{"formula": "PbBi2Te4", "case": "sheet", "xc": "HSE03", "VBM depth below vacuum [eV]": 5.57}
{"formula": "HfS2", "case": "sheet", "xc": "DFT-PBEsol", "VBM depth below vacuum [eV]": 6.31}
{"formula": "BiSbSTe₂", "case": "nanosheet, in-plane ε_xx = ε_yy = +1%", "xc": "DFT-HSE06", "remark": "doubtful: the step to a band edge, which was taken from another method's bands, may not hold here", "VBM depth below vacuum [eV]": 5.64}
{"formula": "WMoS₂Te₂", "case": "nanosheet, in-plane ε_xx = ε_yy = +2.4%", "xc": "DFT-r2SCAN", "VBM depth below vacuum [eV]": 5.31}
{"formula": "CrI₃", "case": "nanosheet", "xc": "DFT-PBE", "VBM depth below vacuum [eV]": 5.44}
{"formula": "MoSeS", "case": "nanosheet", "xc": "DFT-HSE06", "remark": "doubtful", "VBM depth below vacuum [eV]": 5.86}
{"formula": "In₂Sb₂S₃Te₂Se", "case": "nanosheet", "xc": "AM05", "remark": "doubtful", "VBM depth below vacuum [eV]": 4.84}
{"formula": "PbS", "case": "sheet", "xc": "PW91", "VBM depth below vacuum [eV]": 4.51}